{"formula": "alpha-quartz SiO₂(10-10) carrying 7.6 vicinal silanols per square nanometre", "case": "band of the antisymmetric C-H stretch of CH3 bonded to Si (6 modes per cell) at the reacting site after the step O-H* + SiMe3(NMe2) → O-SiMe3* + HNMe2, 1.3 nm² cell", "xc": "r2SCAN+rVV10", "remark": "not checked against measurements; the product may have lower forms", "surface-normal component of the infrared intensity per cell [km/mol]": 10}